* a-Si3N4 surface bearing 4.3 NH2 groups and 4.3 NH groups per nm², reaction N-H* + HfCl4 → N-HfCl3* + HCl at a full inhibitor layer of pinacolborane (bound by HBpin + H* → BC6H12O2* + H2; 1.7 per nm²), 1.16 nm² cell, gas at 10 Pa: transition-state theory on optB88-vdW//r2SCAN+rVV10 (remark: not checked against measurements; an unconfirmed saddle; its edge-sharing tetrahedra may be unusually reactive; one patch of a glass that a learned potential made; the separated products may be too high; the slab has a lower form; with estimated vibrations) log10 of the net rate per site in s⁻¹, ignoring competing reactions (150 °C) -1.8, log10 of the net rate per site in s⁻¹, ignoring competing reactions (250 °C) 1.3, log10 of the net rate per site in s⁻¹, ignoring competing reactions (350 °C) 2.3
* pristine tetragonal W2N(001) adopting the β-Mo2N structure, reaction Ru(EtCp)2 → C14H17Ru* + H* (by C-H scission, on the surface's metal atoms; Ru(EtCp)2 = bis(ethylcyclopentadienyl)ruthenium), 1.46 nm² cell: rev-vdW-DF2//r2SCAN+rVV10 (remark: r2SCAN+rVV10 missed its lab check on barriers; crowded by its periodic images; its electronic state is in doubt; the slab has a lower form) transition-state energy (relative to the separated reactants) -3.41 eV
* NiAl(110) (clean surface), reaction HfCp(NMe2)3 → C11H22HfN3* + H* (by C-H scission; HfCp(NMe2)3 = (cyclopentadienyl)tris(dimethylamido)hafnium), 0.92 nm² cell: RPBE//r2SCAN+rVV10 (remark: r2SCAN+rVV10 missed its lab check on barriers; crowded by its periodic images) activation barrier (from the adsorbed state) 0.81 eV
* hydroxyl-covered hexagonal La2O3(0001) (OH coverage 10.0 nm⁻²), reaction MoO2Cl2 → MoO2Cl* + Cl* at a full inhibitor layer of aniline (bound by aniline + OH* → C6H6N* + H2O; 3.3 per nm²), 1.20 nm² cell: HSE06-D3(BJ)//r2SCAN+rVV10 (remark: not checked against measurements; from a constrained structure, not a true saddle; the constraint may raise the top; the slab has a lower form; the surface has many forms, and lower ones may exist) transition-state energy (relative to the separated reactants) -0.14 eV, activation barrier (from the adsorbed state) 0.76 eV, shift of the transition-state energy by the inhibitor (inhibited less uninhibited surface, each at its best site) 3.09 eV
* TiN(100) (clean surface), H2 adsorbed on a full inhibitor layer of N,N-dimethylaniline (bound by PhNMe2 → C8H10N* + ½ H2; 2.2 per nm²), 1.78 nm² cell: r2SCAN+rVV10 shortest distance from the molecule's H to the surface's C 2.93 Å, net Bader charge of the adsorbed molecule -0.01 e
* amorphous HfO2 with 6.7 OH per nm², reaction [C4H10O3Si]H* + Hf(NMe2)4 → [C4H10O3Si]Hf(NMe2)3* + HNMe2 (Hf(NMe2)4 = tetrakis(dimethylamido)hafnium) at a full inhibitor layer of butyltrihydroxysilane (bound by Si(nBu)(OH)3 + OH* → SiC4H11O3* + H2O; 4.2 per nm²), 1.19 nm² cell, gas at 10 Pa: transition-state theory on rev-vdW-DF2//r2SCAN+rVV10 (remark: not checked against measurements; one patch of a glass that a learned potential made; the reference layer relaxed to a lower form; with estimated vibrations) Arrhenius activation energy of the reaction from the adsorbed state (250 °C) 0.45 eV, log10 of the rate constant of the reaction from the adsorbed state in s⁻¹ (250 °C) 5.0, log10 of the reverse rate constant in s⁻¹ (250 °C) 7.1, log10 of the reaction probability per collision (250 °C) -8.7
* amorphous WO3 with 4.1 OH per nm² (a model of tungsten's native oxide), carrying the product of O-H* + MoO2Br2 → O-MoO2Br* + HBr, H2 adsorbed, 1.46 nm² cell: transition-state theory on rev-vdW-DF2//r2SCAN+rVV10 (remark: not checked against measurements; one patch of a glass that a learned potential made) Arrhenius activation energy of molecular desorption (250 °C) 0.02 eV, log10 of the rate constant of molecular desorption in s⁻¹ (150 °C) 12.3, log10 of the rate constant of molecular desorption in s⁻¹ (250 °C) 12.4, log10 of the rate constant of molecular desorption in s⁻¹ (350 °C) 12.4, log10 of the rate constant of molecular desorption in s⁻¹ (450 °C) 12.4
* a-SiO2 slab with 4.1 surface OH per nm², trihydrido(trimethylamine)aluminium adsorbed, 1.45 nm² cell, gas at 10 Pa: transition-state theory on HSE06-D3(BJ)//r2SCAN+rVV10 (remark: not checked against measurements; one patch of a glass that a learned potential made; the slab has a lower form) log10 of the equilibrium fractional coverage by the intact molecule, ignoring reactions (250 °C) -1.3
* clean Co(0001), reaction MoO2Cl2 → MoOCl2* + O* at a full inhibitor layer of butylphosphonic acid (bound by BuPO3H2 → PC4H10O3* + ½ H2; 5.4 per nm²), less one molecule per cell,, 1.47 nm² cell, gas at 10 Pa: transition-state theory on r2SCAN+rVV10 (remark: not checked against measurements; from a constrained structure, not a true saddle; the inhibitors move aside, over an unknown barrier; the top may be a constrained point on the way into the layer; with estimated vibrations) log10 of the prefactor of the reaction from the adsorbed state in s⁻¹ (400 °C) 12.2, log10 of the rate constant of the reaction from the adsorbed state in s⁻¹ (400 °C) 7.5
* Co native oxide surface model: wurtzite CoO(0001), 5.7 OH/nm², all bridging, reaction O-H* + Ru(tmm)(CO)3 → O-Ru(CO)3(tmm·H)* (Ru(tmm)(CO)3 = tricarbonyl(trimethylenemethane)ruthenium) at a full inhibitor layer of butanethiol (bound by BuSH + OH* → C4H9S* + H2O; 5.7 per nm²), less one molecule per cell,, 1.40 nm² cell: HSE06-D3(BJ)//r2SCAN+rVV10 (remark: not checked against measurements; a higher saddle may lie on the way; from a constrained structure, not a true saddle) transition-state energy (relative to the separated reactants) 2.82 eV, activation barrier (from the adsorbed state) 3.28 eV, shift of the transition-state energy by the inhibitor (inhibited less uninhibited surface, each at its best site) 2.45 eV
* clean Ru(0001), reaction [C5H14NSi]* + HfCp2Me2 → Me* + [C5H14NSi]Hf(C5H5)2Me* (HfCp2Me2 = bis(cyclopentadienyl)dimethylhafnium) at a full inhibitor layer of (dimethylamino)trimethylsilane (bound by SiMe3(NMe2) → SiC5H14N* + ½ H2; 1.9 per nm²), 1.57 nm² cell: r2SCAN+rVV10 (remark: not checked against measurements) reaction energy (from the separated reactants to the adsorbed products) 0.10 eV
* bare W(110), reaction MoO2Br2 → MoO2Br* + Br* at a full inhibitor layer of bis(dimethylamino)dimethylsilane (bound by SiMe2(NMe2)2 → SiC4H12N* + C2H6N*; 1.3 per nm²), less one molecule per cell,, 1.48 nm² cell, gas at 10 Pa: transition-state theory on rev-vdW-DF2//r2SCAN+rVV10 (remark: not checked against measurements; an unconfirmed saddle; other bonds change too; with estimated vibrations) log10 of the net rate per site in s⁻¹, ignoring competing reactions (250 °C) 4.1, log10 of the net rate per site in s⁻¹, ignoring competing reactions (400 °C) 4.1, log10 of the net rate per site in s⁻¹, ignoring competing reactions (550 °C) 3.9
* hydroxylated m-ZrO2(-111) with 4.5 bridging OH/nm², HfCl4 adsorbed on a full inhibitor layer of acetic acid (bound by AcOH + OH* → C2H3O2* + H2O; 4.5 per nm²), less one molecule per cell,, 1.33 nm² cell, gas at 10 Pa: transition-state theory on HSE06-D3(BJ)//r2SCAN+rVV10 (remark: not checked against measurements; with estimated vibrations) log10 of the equilibrium fractional coverage by the intact molecule, ignoring reactions (250 °C) 0.0
* 2×1 reconstruction of Si(100) with one OH and one H coadsorbed on each dimer and OH at the same end of every dimer in a row, reaction O-H* + Hf(NEtMe)4 → O-Hf(NEtMe)3* + HNEtMe (Hf(NEtMe)4 = tetrakis(ethylmethylamido)hafnium), 1.18 nm² cell, gas at 10 Pa: transition-state theory on ωB97M-V//r2SCAN+rVV10 (remark: r2SCAN+rVV10 missed its lab check on sticking probabilities; an upper limit; crowded by its periodic images; no saddle was found) log10 of the net rate per site in s⁻¹, ignoring competing reactions (150 °C) 4.1, log10 of the net rate per site in s⁻¹, ignoring competing reactions (250 °C) 4.1, log10 of the net rate per site in s⁻¹, ignoring competing reactions (350 °C) 4.0, log10 of the net rate per site in s⁻¹, ignoring competing reactions (450 °C) 4.0
* a-Al2O3 slab with 7.2 surface OH per nm², reaction C8H11O3Si* + H* → C8H12O3Si at a full inhibitor layer of trimethoxy(phenyl)silane (bound by SiPh(OMe)3 + H* → SiC8H11O2* + CH4O; 1.8 per nm²), 1.11 nm² cell: HSE06-D3(BJ)//r2SCAN+rVV10 (remark: r2SCAN+rVV10 missed its lab check on layers' densities and losses; one patch of a glass that a learned potential made; the slab has a lower form) activation barrier 0.68 eV, reaction energy (to the adsorbed products) 0.67 eV, reaction energy (to the separated products) 2.21 eV, desorption energy of the gaseous product 1.54 eV
* amorphous Ta2O5 with 4.7 OH per nm², carrying the product of Ru(chd)(CO)3 → Ru(chd)(CO)2* + CO, H2 adsorbed, 1.27 nm² cell: rev-vdW-DF2//r2SCAN+rVV10 (remark: not checked against measurements; one patch of a glass that a learned potential made; the precursor's own reaction is doubtful; the slab has a lower form) molecular adsorption energy (negative if bound) -0.08 eV
* Mo native oxide, modeled as a-MoO3 with 4.1 OH/nm², reaction O-H* + Mo(MeCp)(CO)2(NO) → O-Mo(CO)2(NO)* + MeCpH (Mo(MeCp)(CO)2(NO) = dicarbonyl(methylcyclopentadienyl)(nitrosyl)molybdenum), 1.46 nm² cell, gas at 10 Pa: transition-state theory on rev-vdW-DF2//r2SCAN+rVV10 (remark: this method missed its lab check on sticking probabilities; a higher saddle may lie on the way; a lower path may exist; a spin crossing wasn't calculated; one patch of a glass that a learned potential made; with estimated vibrations) log10 of the rate constant of the reaction from the adsorbed state in s⁻¹ (250 °C) 0.0
* a-InGaZnO4 slab with 6.9 surface OH per nm², reaction Ru(tmm)(CO)3 → Ru(tmm)(CO)2* + CO (Ru(tmm)(CO)3 = tricarbonyl(trimethylenemethane)ruthenium) at a full inhibitor layer of aniline (bound by aniline + OH* → C6H6N* + H2O; 4.3 per nm²), less one molecule per cell,, 1.16 nm² cell: optB88-vdW//r2SCAN+rVV10 (remark: not checked against measurements; one patch of a glass that a learned potential made; the slab has a lower form) reaction energy (from the separated reactants to the adsorbed products) 1.87 eV, reaction energy (from the separated reactants to the separated products) 1.26 eV
* clean Cu(111), bis(ethylcyclopentadienyl)ruthenium adsorbed on a full inhibitor layer of butanoic acid (bound by nPrCOOH → C4H7O2* + ½ H2; 6.1 per nm²), less one molecule per cell,, 1.48 nm² cell: r2SCAN+rVV10 (remark: not checked against measurements; the inhibitors move aside, over an unknown barrier) molecular adsorption energy (negative if bound) -0.64 eV
* bare Mo(110), inhibitor layer of benzenethiol (bound by PhSH → C6H5S* + ½ H2), 1.54 nm² cell: rev-vdW-DF2//r2SCAN+rVV10 (remark: r2SCAN+rVV10 missed its lab check on layers' densities and losses) reaction energy per added molecule (from 0 to 0.7 per nm²) -4.62 eV
* Cu2O(100) with 5.6 bridging OH per nm² (a model of copper's native oxide), carrying the product of Ru(C6H6)(chd) → C12H13Ru* + H* (by C-H scission, and then H2O leaves to the gas, taking the surface's OH with it), reaction Ru(chd)(C6H5)* + H2 → Ru(C6H5)(H2)* + chd (with the co-reactant's H-H bond parted), 1.43 nm² cell: rev-vdW-DF2//r2SCAN+rVV10 (remark: not checked against measurements; a higher saddle may lie on the way; a lower path may exist; an unconfirmed saddle; the precursor's own reaction is doubtful; the saddle may be that of another motion) activation barrier (from the adsorbed state) 1.31 eV, transition-state energy (relative to the separated reactants) 1.21 eV
* bare Pt(111), reaction MoCl5 → MoCl4* + Cl* at a full inhibitor layer of butanethiol (bound by BuSH → C4H9S* + ½ H2; 5.4 per nm²), less one molecule per cell,, 1.67 nm² cell, gas at 10 Pa: transition-state theory on optB88-vdW//r2SCAN+rVV10 (remark: not checked against measurements; from a constrained structure, not a true saddle; the inhibitors move aside, over an unknown barrier; with estimated vibrations) Arrhenius activation energy of the reaction from the adsorbed state (400 °C) 0.76 eV, log10 of the rate constant of the reaction from the adsorbed state in s⁻¹ (400 °C) 7.5, log10 of the reverse rate constant in s⁻¹ (400 °C) 6.6, log10 of the forward rate per site in s⁻¹, ignoring the reverse reaction (400 °C) 3.7
* unpassivated (111)-oriented CoSi2 with a terminal Si-Co-Si trilayer, reaction HfCl4 → HfCl3* + Cl* at a full inhibitor layer of aniline (bound by aniline → C6H6N* + H*; 3.6 per nm²), 1.10 nm² cell, gas at 10 Pa: transition-state theory on optB88-vdW//r2SCAN+rVV10 (remark: not checked against measurements; from a constrained structure, not a true saddle; the top may be a constrained point on the way into the layer; with estimated vibrations) Arrhenius activation energy of the reaction from the adsorbed state (250 °C) 1.37 eV, log10 of the rate constant of the reaction from the adsorbed state in s⁻¹ (250 °C) -0.1, log10 of the reverse rate constant in s⁻¹ (250 °C) 6.9, log10 of the forward rate per site in s⁻¹, ignoring the reverse reaction (250 °C) -6.9